{"formula": "clean (001) face of HfO2 in the monoclinic phase", "case": "Xe atom (bonded to Hf of the surface) of reacted XeF2 (split into Xe (on Hf) and 2 × F (on Hf)), coverage 0.95 per nm²", "xc": "r²SCAN+rVV10", "remark": "the surface is metastable, as it has a lower form; other products may be lower", "bond length Xe-Hf (to the surface) [Å]": 3.47, "height above the adsorbate-free surface's top heavy atom [Å]": 2.0}